DFT results

HSE06 run on Sr2ScP2 (space group Ibam) finished: maximum absolute local magnetic moment on Sc (atomic-sphere integration) = 0.43 μB